{"compound": "a parallel bilayer of HfS2 in AbC AbC stacking", "system": "sites lettered from the bottom, anions in capitals", "method": "r2SCAN+rVV10", "interlayer spacing between the facing atomic planes [Å]": 3.025, "interlayer shear mode of rigid layers [cm-1]": 16.3, "interlayer breathing mode of rigid layers [cm-1]": 31.6}
{"compound": "dipolar dissociation (DD) channel e⁻ + ZrOBr → O⁻ + [ZrBr]⁺ + e⁻ (gas phase)", "method": "CCSD(T)//ωB97X-D3(BJ)", "remark": "not checked against measurements; some of this molecule's thresholds have a large triples correction", "thermochemical threshold energy at 0 K [eV]": 13.14}
{"compound": "PhEt overlayer on Ru(10-15)", "system": "1.35 nm² cell, PhEt: ethylbenzene", "method": "rev-vdW-DF2", "work function (0.7 per nm²) [eV]": 4.27, "mean Bader charge per adsorbate (0.7 per nm²) [e]": -0.30, "work function (1.5 per nm²) [eV]": 3.67, "mean Bader charge per adsorbate (1.5 per nm²) [e]": -0.35, "work function (2.2 per nm²) [eV]": 3.60, "mean Bader charge per adsorbate (2.2 per nm²) [e]": -0.47}
{"compound": "freestanding HfO2 membrane with (100) faces and 3 cation layers, derived from the polar oIII polymorph (Pca2_1)", "system": "polar axis [001], no adsorbates", "method": "HSE06 on r2SCAN+rVV10 geometries", "remark": "this method missed its lab check; it may have no barrier to the lower form; only metastable; the k-mesh can miss a band edge", "ionisation energy (from the bulk band edge, mean of both faces) [eV]": 8.34}
{"compound": "non-crystalline Si3N4 with 4.3 surface NH2 and 4.3 surface NH per square nanometer", "system": "HfI4 adsorbed on a full inhibitor layer of acetic acid (bound by AcOH + NH2* → C2H3O2* + NH3; 4.3 per nm²), 1.16 nm² of surface per supercell", "method": "optB88-vdW//r2SCAN+rVV10", "remark": "not checked against measurements; one patch of a glass that a learned potential made; the slab has a lower form", "molecular adsorption energy (negative if bound) [eV]": -1.33}
{"compound": "iridium", "space_group": "Fm-3m, No. 225", "system": "type-B ledge (close-packed, with a triangular microfacet as its riser) on the (111)-oriented surface, unreconstructed, monatomic height", "method": "LDA on rescaled PBEsol geometries", "remark": "the same calculation in r2SCAN+rVV10 missed its lab check", "step formation energy per length (extrapolated to an isolated step from terraces 5.5 to 14.9 Å wide) [meV/Å]": 246.8}
{"compound": "silanol-terminated SiO2(101) in the α-cristobalite structure, α_OH = 4.9 OH/nm² (single silanols only)", "system": "reaction Hf-O-H* + SiCl4 → Hf-O-SiCl3* + HCl (next cycle's ligand exchange; following O-H* + HfCl4 → O-HfCl3* + HCl and then O-HfCl3* + H2O → O-HfCl2(OH)* + HCl and then O-HfCl2(OH)* + H2O → O-HfCl(OH)2* + HCl and then O-HfCl(OH)2* + H2O → O-Hf(OH)3* + HCl; the grafted Hf is bonded to one O and one OH of the surface), slab model with a 1.63 nm² lateral cell", "method": "r2SCAN+rVV10", "remark": "this method missed its lab check on barriers", "activation barrier (from an intermediate) [eV]": 1.04, "transition-state energy (relative to the separated reactants) [eV]": -0.21, "reverse barrier (from an intermediate) [eV]": 1.13, "overall barrier (largest rise from any state to a later one, desorption included) [eV]": 1.04}
{"compound": "Si–Si bond cleavage in the silicon cluster model SiH3-SiH3 by OH⁻ in aqueous solution", "system": "extra explicit waters: 3, etchant: 1 M, mechanism: associative", "method": "ωB97M-V/C-PCM//B3LYP-D4", "remark": "this method missed its lab check", "Gibbs energy of the product complex relative to the separated reactants (25 °C) [kJ/mol]": -77.3}